Computed values

compound & symmetry & theory & remark & result \\
\hline
Sr2MgNbO6 & Fm-3m & r2SCAN meta-GGA & - & field gradient Vzz (Sr) 0.00 ×10²¹ V/m²; field gradient Vzz (Mg) 0.00 ×10²¹ V/m²; field gradient Vzz (Nb) 0.00 ×10²¹ V/m²; field gradient Vzz (O) -3.63 ×10²¹ V/m²; field gradient's asymmetry (O) 0.00; quadrupole coupling size (O) 2.25 MHz \\
Cs2NiIrO6 & P-3m1 & r2SCAN+U & - & nearest neighbours (Ni–O) 1.89 Å; nearest neighbours (Ir–O) 1.93 Å; nearest neighbours (Cs–O) 3.21 Å \\
RbAm(NH2)3 & C2/c & r2SCAN meta-GGA & - & field gradient Vzz (Rb) 5.23 ×10²¹ V/m²; field gradient's asymmetry (Rb) 0.40; quadrupole coupling size (Rb) 16.9 MHz; highest NQR line (Rb) 8.66 MHz \\
La2Pd2O5 & P42/m & r2SCAN meta-GGA & - & bulk modulus 144 GPa \\
SrPt4In6 & I-42m & r2SCAN meta-GGA & - & mean interband ε2 from 800 to 2500 nm 12 \\
Ca3Au2Bi2 & Cmmm & r2SCAN+rVV10 & - & calculated band gap with spin-orbit coupling 0.00 eV \\
YSc2AuN & P4/mmm & r2SCAN meta-GGA & - & magnetic moment 0.19 μB/atom \\
Co2Ir & Pnma & r2SCAN meta-GGA & - & resistivity times mean free path along worst axis 8.55 ×10⁻¹⁶ Ω m²; spin polarisation of current 3 % \\
Nb6Mo5Ru & Immm & r2SCAN meta-GGA & - & resistivity times mean free path along worst axis 10.2 ×10⁻¹⁶ Ω m² \\
Sc2Ti2BiSb & I4mm & r2SCAN meta-GGA & - & electrons per atom (filled shells, Bi 6p) 4.0; band centre from the Fermi level (filled shells, Bi 6p) -3.39 eV; electrons per atom (filled shells, Sb 5s) 1.5; band centre from the Fermi level (filled shells, Sb 5s) -10.22 eV; electrons per atom (filled shells, Sb 5p) 4.0; band centre from the Fermi level (filled shells, Sb 5p) -3.48 eV \\
Ti5Rh6Ge & P2/m & r2SCAN meta-GGA & - & shear modulus 80.4 GPa; Young's modulus 214 GPa; Poisson ratio 0.33; density 8.86 g/cm³; hydrostatic bulk modulus 208 GPa; universal anisotropy index 0.31 \\
ZnV2O6 & Amm2 & r2SCAN meta-GGA & - & electrons per atom (filled shells, Zn 3d) 9.9; band centre from the valence band top (filled shells, Zn 3d) -4.28 eV; electrons per atom (filled shells, V 3d) 2.9; band centre from the valence band top (filled shells, V 3d) -3.47 eV; electrons per atom (filled shells, O 2p) 4.8; band centre from the valence band top (filled shells, O 2p) -2.51 eV \\
CsRbHg2F8 & I-4 & HSE06 hybrid DFT & - & calculated least direct gap 2.15 eV; calculated band gap with spin-orbit coupling 2.08 eV \\
CrRu5Al4 & P4/mmm & r2SCAN meta-GGA & metallic, and in good metals electrons carry most of the heat & bulk over shear modulus 1.80; longitudinal sound speed 6.84 km/s; transverse sound speed 3.86 km/s; mean sound speed 4.30 km/s; Debye temperature 541 K; minimum lattice thermal conductivity 1.5 W/(m K) \\
AgGaAt4 & I-4 & r2SCAN meta-GGA & - & r2SCAN gap without the coupling 1.82 eV \\
ordered In0.25Al0.75P & P-43m & r2SCAN meta-GGA & - & elastic constant (C11) 126 GPa; elastic constant (C12) 63.6 GPa; elastic constant (C44) 60.0 GPa \\